ωB97X-D3(BJ) run on gaseous IrF3(OH)⁻, triplet, anion of: trifluoro(hydroxo)iridium finished: minimum Ir–F distance between central atom and ligand = 1.925 angstrom, maximum centre-to-ligand Ir–F distance = 1.944 angstrom, Ir–O interatomic distance = 1.909 angstrom, F-Ir-F bond angle (min.) = 90 degrees, largest fluorine–iridium–fluorine bond angle = 177 degrees, minimum F-Ir-O angle = 87 degrees
PBE0-D3(BJ) run on gaseous IrF3 finished: shortest centre–ligand Ir–F bond length = 1.830 angstrom, longest Ir-F bond length, centre to ligand = 1.843 angstrom, IAO atomic charge at the Ir centre = 1.41 e, QTAIM atomic charge q(Ir) at the central atom = 1.62 e